First-principles data

N-terminated TiN(111) / ZrO2 (001) (monoclinic, space group P21/c) / N-terminated TiN(111) capacitor with shorted electrodes, 8 cation planes thick, clamped to the polar phase's lattice, twofold axis a along the polar phase's long axis, rock-salt TiN strained to fit the film, abrupt single-domain model by LDA on r²SCAN+rVV10 geometries (remark: not checked against measurements; the film didn't stay uniform, so its phase and any polarization are only the starting ones; an electrode reconstructed; an electrode reconstructed in the reference capacitor) -> energy relative to the same capacitor with a polar film -5 meV per formula unit